r2SCAN meta-GGA gives Sc$_{4}$FePt (C2/c) a DOS at the Fermi level of 0.68 per eV per atom.

r2SCAN+U gives CoNpF$_{6}$ (C2/m) a mean atomic volume of 17.1 Å^3/atom.